monoclinic Sn2IrSr2 (No. 12) was studied in r2SCAN meta-GGA, where its D(E_F) with spin-orbit interaction equals 0.55 per eV per atom.

Na2ZnGaF8 (Cmmm) was studied in r2SCAN shifted to the HSE06 gap, where its long-wavelength refractive index equals 1.66, its high-frequency dielectric constant equals 2.75, its refractive index n (λ = 589 nm) equals 1.83, its long-wavelength birefringence equals 0.197, its birefringence (λ = 589 nm) equals 0.559 and its threshold energy for direct absorption of 1 per micrometer equals 1.72 eV.

La4Y3MgTe8 (R-3m) was studied in r2SCAN+rVV10, where its 5p orbital population per Te atom (occupied states) equals 4.5 and its Te 5p-band center vs. E_F (occupied states) equals -4.25 eV.

cubic IrMoVTi (No. 216) was studied in r2SCAN meta-GGA, where its first-neighbor distance r(Ti–Ir) equals 2.66 angstrom, its first-neighbor distance r(Ti–Mo) equals 2.66 angstrom and its first-neighbor distance r(V–Mo) equals 2.66 angstrom.

orthorhombic NbLa3N4 (No. 31) was studied in r2SCAN meta-GGA, where its E_f equals -1.4 eV atom⁻¹.

monoclinic TiPaO4 (No. 13) was studied in r2SCAN shifted to the HSE06 gap, where its theoretical absorption threshold measured from the band-gap energy equals 0.02 eV, its threshold energy for direct absorption of 10 per micrometer equals 1.53 eV, its direct absorption coefficient at 589 nm equals 50 per μm and its ideal solar conversion efficiency of a 0.5 micron thick PV cell without phonon-assisted absorption equals 31.5 %.

Within r2SCAN meta-GGA, Cs2PaMo3O12 (R-3m) is found to have a D(E_F) with spin-orbit interaction of 0.35 per eV per atom.

MgTeO4 (P2/c) was studied in r2SCAN with spin–orbit coupling, where its r2SCAN band gap with spin-orbit coupling equals 2.51 eV.

Within r2SCAN meta-GGA, TlRa2SbO6 (Fm-3m) is found to have a 6s orbital population per Tl atom (occupied states) of 0.8, a Tl 6s-band center vs. E_F (occupied states) of -5.85 eV, a 6p orbital population per Tl atom (occupied states) of 0.8, a Tl 6p-band center vs. E_F (occupied states) of -3.67 eV, a 5s orbital population per Sb atom (occupied states) of 0.7 and a Sb 5s-band center vs. E_F (occupied states) of -7.41 eV.

C6H15Cl3N3Sc (P21/m) was studied in r2SCAN+rVV10, where its 2p orbital population per N atom (occupied states) equals 3.3, its VBM-referenced center of mass of the occupied N 2p partial DOS equals -3.76 eV, its 1s orbital population per H atom (occupied states) equals 0.7, its VBM-referenced center of mass of the occupied H 1s partial DOS equals -4.70 eV, its 3d orbital population per Sc atom (occupied states) equals 1.3 and its VBM-referenced center of mass of the occupied Sc 3d partial DOS equals -1.33 eV.

Within r2SCAN meta-GGA, orthorhombic AgCa (No. 63) is found to have an elastic shear modulus of 14.7 GPa, a tensile modulus of 39.1 GPa, a Poisson ratio (ν) of 0.33, a ρ of 4.58 g/cm3, a hydrostatic bulk modulus of 37.7 GPa and a universal elastic anisotropy index of 0.79.

InTiVBr6 (C2) was studied in r2SCAN+U+rVV10, where its E_f equals -1.2 eV atom⁻¹.